Computed values

Crystal & System & Functional & Result \\
\hline
product complex for the gas-phase ligand-exchange reaction Rh(CH$_2$CHCH$_2$)$_3$ + SiCl$_4$ → Rh(CH$_2$CHCH$_2$)$_2$Cl + SiCl$_3$CH$_2$CHCH$_2$ & in the singlet electronic state & ωB97X-D3(BJ) & Rh-C bond length (bond that breaks during the reaction) 2.33 angstrom; Rh-C Mayer bond order (bond broken by the reaction) 0.82; Si-Cl bond length (bond that breaks during the reaction) 4.79 angstrom; Si-Cl Mayer bond order (bond broken by the reaction) 0.00; r(Rh–Cl) for the bond made in the reaction 2.43 angstrom; Mayer bond order of the Rh–Cl bond formed in the reaction 0.74 \\
product complex of the gas-phase silylation Rh(cod)Cp + SiH4 → Rh(SiH3)(cod) + CpH & singlet; cod: 1,5-cyclooctadiene & ωB97X-D3(BJ) & Rh-C bond length (bond that breaks during the reaction) 2.14 angstrom; Rh-C Mayer bond order (bond broken by the reaction) 2.29; H-Si bond length (bond that breaks during the reaction) 2.57 angstrom; H-Si Mayer bond order (bond broken by the reaction) 0.00; r(Rh–Si) for the bond made in the reaction 2.37 angstrom; Mayer bond order of the Rh–Si bond formed in the reaction 0.81 \\
the gas-phase protolysis Rh(C2H4)2Cp + HCl → Rh(C2H4)2Cl + CpH & - & ωB97X-D3(BJ) & first reactant's reacting Rh–C bond length 2.20 angstrom; MBO(Rh–C) for the reacting bond in the first reactant 1.83; Hirshfeld stockholder charge of the first reactant's rhodium atom 0.37 e; R_H–Cl (reacting bond in reactant 2) 1.28 angstrom; Mayer bond order in reactant 2 of the H–Cl bond involved in the reaction 0.99 \\
gas-phase ligand-exchange reaction Rh(CH$_2$CHCH$_2$)$_3$ + SiH$_2$Cl$_2$ → Rh(CH$_2$CHCH$_2$)$_2$Cl + SiH$_2$ClCH$_2$CHCH$_2$ & - & ωB97X-D3(BJ) & first reactant's reacting Rh–C bond length 2.13 angstrom; MBO(Rh–C) for the reacting bond in the first reactant 1.77; Hirshfeld stockholder charge of the first reactant's rhodium atom 0.39 e; R_Si–Cl (reacting bond in reactant 2) 2.04 angstrom; Mayer bond order in reactant 2 of the Si–Cl bond involved in the reaction 1.18; Si Hirshfeld charge (reactant 2) 0.35 e \\
transition state of the gas-phase ligand metathesis of Rh(CH$_2$CHCH$_2$)$_3$ with Si$_2$H$_6$ yielding RhH(CH$_2$CHCH$_2$)$_2$ and CH$_2$CHCH$_2$SiH$_2$SiH$_3$ & via the spin-singlet route & ωB97X-D3(BJ) & distance between the Rh and C atoms of the bond being broken 2.41 angstrom; Rh–C Mayer BO (bond being broken) 0.29; distance between the Si and H atoms of the bond being broken 2.25 angstrom; Si–H Mayer BO (bond being broken) 0.10; incipient Rh–H bond distance 1.55 angstrom; Rh–H Mayer bond order (forming bond) 0.69 \\
transition state of the gas-phase ligand metathesis of Rh(CH$_2$CHCH$_2$)$_3$ with SiH(CH$_3$)$_3$ yielding RhH(CH$_2$CHCH$_2$)$_2$ and Si(CH$_2$CHCH$_2$)(CH$_3$)$_3$ & via the spin-singlet route & ωB97X-D3(BJ) & distance between the Rh and C atoms of the bond being broken 2.34 angstrom; Rh–C Mayer BO (bond being broken) 0.42; distance between the Si and H atoms of the bond being broken 2.00 angstrom; Si–H Mayer BO (bond being broken) 0.21; incipient Rh–H bond distance 1.56 angstrom; Rh–H Mayer bond order (forming bond) 0.65 \\